First-principles data

At the r2SCAN+rVV10 level, the band of the N-H stretch of hydrogen-bonded NH bonded to Mo and Si (one mode per cell) at the reacting site after the step N-H* + Mo(NtBu)2(NMe2)2 → N-Mo(NtBu)2(NMe2)* + HNMe2 on β-Si₃N₄(0001) with NH₂ and NH coverages of 6.0 and 6.0 nm⁻² (cell area 1.5 nm²) (remark: the product may have lower forms) shows an avg. bond length (stretching bonds) of 1.025 angstrom, an axial component of the bond's Cartesian interatomic force constant of 36.8 eV/Å² and a d(H···N) of 2.07 angstrom.
According to PBEsol ΔSCF on r2SCAN+rVV10 geometries, a Cl atom (bonded to Mo, and to 2 Rh of the surface; one of 2 alike) of intact adsorbed MoCl5 on Rh(111) (clean surface) (adsorbed at a surface density of 1.01 × 10¹⁴ per cm²) (remark: its lab check passed, but had no case like this; includes a rearrangement of the slab) has a BE(Cl 2p3/2) relative to the Fermi edge with single-line experimental calibration of 198.73 eV.
At the r2SCAN+rVV10 level, zincblende Zn₀.₆₇Mg₀.₃₃O with 4.17% Al and 2.08% charge-compensating vacancies on the cation sublattice (relaxed lattice parameters and positions (zero stress), one Zn₂₉Mg₁₆Al₂O₄₈ SQS, no configurational averaging) (remark: not checked against measurements) shows an energy relative to the wurtzite phase of 35.4 meV per formula unit.
At the HSE06 (partly with r2SCAN force constants) + T-matrix level, interstitial Cu in zinc-blende InAs [F-43m] (charge +1) (remark: not checked against measurements; the defect's scattering is probably a little low; a charged defect's resonance can depend on the cell's size; rough, as an atom is too loosely held to be harmonic) shows a lowest resonance frequency of phonon scattering from scattering phase shifts, sharp and broad resonances alike of 0.55 THz.
According to HSE06 ΔSCF, a Ga atom (bonded to 3 N at 1.91 to 2.00 Å and 1 O at 1.94 Å; bonded to the added O; 1.2 Å into the Al0.25Ga0.75N from the interface at the N face (000-1) of Al0.25Ga0.75N) at an N dangling bond (backed by two Al and one Ga) with O in place of the N (charge 0; 1.0 Å into the Al0.25Ga0.75N from the interface at the N face (000-1) of Al0.25Ga0.75N) in a stack of SiO₂/Al₀.₂₅Ga₀.₇₅N (polar faces) (remark: atoms' shifts narrowly missed their lab check; one small model of the interface) has a ΔE_B(Ga 2p) relative to the same atom in the defect-free system of 0.37 eV.
At the r2SCAN on HSE06 geometries level, Al on Hf's site next to Lu on Hf's site in monoclinic HfO2 [P21/c] (charge -1, spin 1/2, about C1 symmetry, nucleus: O with 3 Hf at 2.04 to 2.13 Å, 4.92 Å from the atom with the most spin) (remark: this charge is never the stable one; in a test radical the isotropic part was over 25% off the all-electron value) shows a ¹⁷O isotropic hyperfine coupling constant of -3.67 MHz and a ¹⁷O dipolar hyperfine coupling T (A∥ = a_iso + 2T) of -2.87 MHz.
At the r2SCAN on r2SCAN+rVV10 geometries level, a C atom (in C14H20HfO; bonded to 2 C and Hf, and to Mo of the surface) of reacted Hf(MeCp)2Me(OMe) (rearranged) on Mo(110) (clean surface) (adsorbed at a surface density of 0.65 × 10¹⁴ per cm²) (remark: other products may be lower) shows a Bader atomic charge q(C) in the electronic ground state of -0.53 e, a Bader charge of C with the core hole (hole charge included) of -1.26 e and a number of electrons gained by the adsorbate on core-hole formation from Bader analysis, which overestimates the charge transfer of 0.90.
At the rev-vdW-DF2 level, a bilayer of GaSe-type In2SSe (S-In-In-Se from the bottom) on InSe in AbbA AccA stacking (stacking written from the bottom layer up, anion sites capitalized, lattice mismatch fully accommodated by strain) (remark: not checked against measurements) shows a potential step ΔV (upper minus lower vacuum) of 236.0 mV.
At the PBE0-D3(BJ) on r2SCAN+rVV10 geometries level, the reaction Hf-O + H2S → Hf-SH + H-O of one molecule with one Hf-O bond in HfSiO₄ in the amorphous state (a single typical 2.02 Å bond between the attacked Hf (bound to 6 O) and the leaving O (bound to 3 Hf, angles to the bond 113° and 147°)) (remark: not checked against measurements; a learned potential made the glass; other bonds change too; the search is unsure in glasses with a metal; includes a lasting rearrangement of the glass) shows a pre-reactive complex energy relative to the separated reactants (free molecule and empty glass) of 0.49 eV.
According to DFT (PBEsol), the band of the Al-O stretch of OH bonded to two Al and Hf (one mode per cell) at the reacting site after the step O-H* + HfI4 → O-HfI3* + HI on hydroxylated (0001) surface of α-Al₂O₃ at a bridging OH coverage of 15.3 nm⁻² (cell area 1.4 nm²) (remark: such values missed their lab check in r2SCAN+rVV10; the product may have lower forms; less sure, as it couples to atoms that were held) has a harmonic frequency ω of 613 cm⁻¹.
According to r2SCAN on r2SCAN+rVV10 geometries, a surface O atom (bonded to O and 3 La; 1.4 Å below the adsorbate-free surface's top heavy atom) beside reacted ClF3 (split into ClF (on La) and 2 × F (on La)) on bare hexagonal La₂O₃(0001) surface (adsorbed at a surface density of 0.83 × 10¹⁴ per cm²) (remark: other products may be lower) has a Bader atomic charge q(O) in the electronic ground state of -0.76 e.
At the BEEF-vdW on rev-vdW-DF2 geometries level, an ordered monolayer of the carboxylic acid C11H5F17O2 (R-COOH → RCOO* + H*, R = 1H,1H,2H,2H-perfluorodecyl, H* on a surface anion) on bare tetragonal SrTiO3(001), TiO2-ended (remark: not checked against measurements; a small difference, which magnifies errors) shows a grafting energy per additional molecule between grafting densities of 1.65 and 2.20 nm⁻² (negative = favourable) of -1.9 eV and a grafting energy per additional molecule between grafting densities of 2.20 and 3.30 nm⁻² (negative = favourable) of -3.0 eV.
According to r2SCAN+rVV10, a single CuInP₂S₆-type layer of CuBiP₂Se₆ (relaxed from a polar start, dipole up) (remark: not checked against measurements; another form is lower than the polar one) has a smallest Bi-Se separation for Bi atoms having 6 neighbors of 2.90 angstrom, a maximum Bi-Se distance for Bi with 6 neighbors of 3.01 angstrom and a Cu-Se distance for Cu with 3 neighbors of 2.35 angstrom.
At the PBEsol on r2SCAN geometries level, Na interstitial in a-HfSiO₄ (q = +1 e, averaged over the simulation cells) (remark: not checked against measurements; a learned potential made the glass; a lower path may be missing) shows a diffusion barrier for 10 Å of travel starting at the global-minimum site of 1.46 eV.
At the G0W0@ωB97X-D3(BJ)//ωB97X-D3(BJ) level, gaseous Mn(OH)(Me-amd) (name: (N,N'-dimethylacetamidinato)(hydroxo)manganese) (remark: not checked against measurements) shows a binding energy of occupied level 7 counted down from the HOMO, degenerate levels counted once of 10.4 eV, a binding energy of occupied level 8 counted down from the HOMO, degenerate levels counted once of 10.7 eV, a binding energy of occupied level 9 counted down from the HOMO, degenerate levels counted once of 11.0 eV, a binding energy of occupied level 10 counted down from the HOMO, degenerate levels counted once of 11.4 eV, a binding energy of occupied level 11 counted down from the HOMO, degenerate levels counted once of 11.5 eV and a binding energy of occupied level 12 counted down from the HOMO, degenerate levels counted once of 11.7 eV.
According to PBEsol on HSE06 geometries, Be on Si's site in 3C-SiC [F-43m] (3C polytype, charge -1, spin 1/2, about C3v symmetry, nucleus: C with 4 Si at 1.88 to 1.90 Å, 2.95 Å from the atom with the most spin, mean of 3 alike) has an isotropic ¹³C hyperfine coupling constant of 10.7 MHz, a ¹³C anisotropic hyperfine parameter b (A∥ = a + 2b) of 5.03 MHz and a site spin magnetisation (Voronoi-cell integration) of 0.047 electrons.